When a surface Co atom (bonded to 9 Co, and to Cl of the adsorbate; level with the adsorbate-free surface's top heavy atom; one of 11 alike) beside reacted SnCl4 (split into Sn (on Co) and 4 × Cl (on Co)) on clean Co(0001) surface (adsorbate coverage of 1.19 per nm²) is calculated with r²SCAN ΔSCF on r²SCAN+rVV10 geometries (remark: its lab check passed, but had no case like this; its calibration, in a metal, may not carry over; other products may be lower; about the mean of a spin-split line), the core-level Co 2p3/2 binding energy (from the Fermi level, calibrated to one measured line) is 778.28 eV.